Simulation summary

Q: What does hybrid DFT (HSE06) give for the Zn–Be complex (Zn_{Ga}–Be_{Ga}) in gallium nitride (GaN) (charge -1, spin 1/2, about C1 symmetry, nucleus: Ga with 4 N at 1.93 to 1.96 Å, 1.96 Å from the atom with the most spin) (remark: the isotropic part lacks core polarization)?
A: The A_iso(⁶⁹Ga) is -95.7 MHz and the dipolar hyperfine coupling T(⁶⁹Ga) (A∥ = A_iso + 2T) is 2.63 MHz.